Calculated properties

Within r²SCAN+SOC, PdTlRbF₃Br (space group Pm) is found to have a volume of 22.3 Å^3/atom.
Ruddlesden-Popper ZrBa₂O₄ (space group I4/mmm) (at p = 6 GPa) was studied in HSE06+BSE, where its index of refraction at 589 nm (excitons included) equals 2.175.
Within GW (G0W0@r²SCAN), GaCdAsS (space group R3m) is found to have a computed min. direct gap of 1.558 eV.
Al₃CuTi₂ (space group R3̄m) (under biaxial strain of +1.5% in the (112̄0) plane) was studied in HSE06 hybrid DFT, where its volume equals 15.5 Å^3/atom.